rev-vdW-DF2 gives the reaction Ru(dmbd)(CO)3* → Ru(dmbd)(CO)2* + CO* on Ru(0001) (dmbd: 2,3-dimethylbutadiene) (remark: this method missed its lab check) an apparent activation energy relative to the gas-phase reactant of -3.56 eV.
optB88-vdW//rev-vdW-DF2 predicts that dissociation of adsorbed N2H4 into 2 adsorbed NH2 on Mo(110) at an O precoverage of 8.0 nm⁻² (in-plane cell area 1.12 nm²) (remark: the same calculation in rev-vdW-DF2 missed its lab check on clean surfaces' barriers; any barrier to entering the layer is left out) has an apparent activation energy relative to the gas-phase reactant of -1.24 eV.